DFT results

According to HSE, Mg-site Ag in rock-salt magnesium oxide (in the q = -1 charge state) has a distance from Ag to O (the 6 nearest O) of 2.28 Å and a stretching force constant between Ag and O (the 6 nearest O) of 4.8 eV/Å².